LDA (CP2K, unrelaxed, basis: double-ζ polarised, grid ry: 600, mesh ang: 28, transmission mesh ang: 130) run on Σ13(510) GB in Mo finished: specific resistance = 0.587 fΩ m²
HSE06 (VASP, unrelaxed) run on P for Si in the film (site 24, with 7 Ti and 2 Si as neighbours) at a contact of amorphous Ti0.50Si0.50 on Si, wide sample 6 finished: segregation energy from the bulk = -1.11 eV, shift of the electron barrier = -0.012 eV